Calculated properties

DFT (r2SCAN) gives CaCuSb (P6_3/mmc, #194) a formation energy per atom of -0.79 eV per atom.